DFT (PBEsol) gives MoGeSi in P4/mmm a volume of 14.1 Å³/atom.

DFT (PBEsol) gives HgCuO in Cmme a volume of 17.5 Å³/atom.